Calculated properties

InGaAs2, recoiling As atom, CuAu-ordered zinc blende structure, bonded to 2 Ga and 2 In, 144-atom cell at 0 K, kicked about 3° off [1-11], 5° from pointing at a bonded neighbour, on a line that passes 0.2 Å from the Ga atom 2.5 Å ahead, one trajectory after a recoil of 9.95 eV
functional: PBEsol on r²SCAN geometries
remark: not checked against measurements
total formation energy of the relaxed residual defects: 3.92 eV

Sb2Te3, recoiling Te atom, tetradymite structure, bonded to 3 Sb, 140-atom cell at 0 K, at r2SCAN+rVV10's lattice, kicked along [-1 0.34 0.66 -0.45], 100° from pointing at a bonded neighbour, on a line that passes 1.7 Å from the Te atom 3.5 Å ahead, one trajectory after a recoil of 17.2 eV
functional: HSE06 on r²SCAN geometries
remark: not checked against measurements
total formation energy of the relaxed residual defects: 2.53 eV

AlN (P63mc), recoiling Al atom, wurtzite structure, bonded to 4 N, 192-atom cell at 0 K, kicked along [-0.52 1 -0.48 0.13], 41° from pointing at a bonded neighbour, on a line that passes 0.4 Å from the Al atom 3.1 Å ahead, one trajectory after a recoil of 61.6 eV
functional: DFT-r2SCAN
remark: not checked against measurements
total formation energy of the relaxed residual defects: 11.65 eV

GaP (F-43m), recoiling P atom, bonded to 4 Ga, 144-atom cell at 0 K, kicked about 3° off [111], 68° from pointing at a bonded neighbour, on a line that passes 2.0 Å from the Ga atom 4.0 Å ahead, one trajectory after a recoil of 11.9 eV
functional: HSE06 on r²SCAN geometries
remark: not checked against measurements
total formation energy of the relaxed residual defects: 3.70 eV

GaN (P63mc), recoiling N atom, wurtzite structure, bonded to 4 Ga, 192-atom cell at 0 K, kicked along [0.19 0.81 -1 0.17], 14° from pointing at a bonded neighbour, on a line that passes 0.5 Å from the Ga atom 1.9 Å ahead
functional: r²SCAN molecular dynamics
remark: not checked against measurements
E$_{stored}$ (relaxed defects, E$_{PKA}$ = 20.6 eV): 6.48 eV

WS$_2$, struck S lattice atom, 2H, 3-fold W-coordinated PKA, 150 atoms, T = 0 K, r2SCAN+rVV10 lattice constants, PKA direction [0.8 -1 0.2 -0.14] at 60° to a bond, impact parameter 1.4 Å on the S atom 2.8 Å ahead, one run, E$_{PKA}$ = 14.3 eV
functional: RPBE on r²SCAN geometries
remark: not checked against measurements
total formation energy of the relaxed residual defects: 6.37 eV

AlSb (F-43m), recoiling Sb atom, bonded to 4 Al, 144-atom cell at 0 K, kicked about 3° off [100], 52° from pointing at a bonded neighbour, on a line that passes 2.0 Å from the Al atom 4.7 Å ahead, one trajectory after a recoil of 13.1 eV
functional: PBEsol on r²SCAN geometries
remark: not checked against measurements
total formation energy of the relaxed residual defects: 6.26 eV

Si2N2O, recoiling O atom, sinoite structure, axes c < b < a, bonded to 2 Si, 200-atom cell at 0 K, kicked along [-0.39 1 -0.21], 48° from pointing at a bonded neighbour, on a line that passes 0.6 Å from the N atom 2.6 Å ahead, one trajectory after a recoil of 22.6 eV
functional: PBEsol on r²SCAN geometries
remark: not checked against measurements
total formation energy of the relaxed residual defects: 8.67 eV

SiO$_2$, struck Si lattice atom, α-quartz structure, PKA coordinated by 4 O, 180-atom supercell, T = 0 K, recoil direction ~3° from [11-20] and 56° from the direction to a bonded neighbor, impact parameter 0.3 Å to the Si atom 4.9 Å ahead
functional: r²SCAN molecular dynamics
remark: not checked against measurements
E$_{stored}$ (relaxed defects, E$_{PKA}$ = 35.7 eV): 6.78 eV
E$_{stored}$ (relaxed defects, E$_{PKA}$ = 39.1 eV): 9.45 eV
E$_{stored}$ (relaxed defects, E$_{PKA}$ = 42.8 eV): 16.54 eV

HfO$_2$, struck O lattice atom, baddeleyite structure, monoclinic, a < b < c, β = 99°, Hf coordination 3, 192 atoms at 0 K, recoil vector about 3° from [-100], angle to nearest bond 59°, passing the Hf atom 3.4 Å ahead at a distance of 1.0 Å, individual MD run with 42.8 eV given to the struck atom
functional: HSE06 on r²SCAN geometries
remark: not checked against measurements
total formation energy of the relaxed residual defects: 5.04 eV

cubic AlAs (F-43m, no. 216), struck Al lattice atom, E$_{PKA}$ = 9.09 eV, single run, coordination 4 As, 144-atom box, 0 K, recoil angle ≈3° to [-1-1-1] and 68° to a PKA-to-neighbor bond vector, impact parameter b = 2.1 Å for As 4.2 Å ahead
functional: RPBE on r²SCAN geometries
remark: not checked against measurements
total formation energy of the relaxed residual defects: 4.70 eV

BN, recoiling N atom, hexagonal BN structure, bonded to 3 B, 192-atom cell at 0 K, at r2SCAN+rVV10's lattice, kicked about 3° off [-1010], 3° from pointing at a bonded neighbour, on a line that passes 0.1 Å from the B atom 1.4 Å ahead
functional: r²SCAN molecular dynamics
remark: not checked against measurements
E$_{stored}$ (relaxed defects, E$_{PKA}$ = 88.7 eV): 10.98 eV